First-principles data

According to PBE0-D3(BJ)//ωB97X-D3(BJ), the gas-phase ligand exchange SiH2(CH3)(N(CH3)2) + AlH3 → SiH3N(CH3)2 + AlH2(CH3) (remark: not checked against measurements) has an activation enthalpy at 298 K relative to the separated reactants on the singlet surface of 39.2 kJ/mol.